DFT results

MgZrN2 (space group R-3m), under 5 GPa by GGA-PBEsol -> long-wavelength index of refraction (isotropic average) 2.982
ScYAl2N4 (space group P2/m) by TASK -> conduction-band effective mass 0.38 mₑ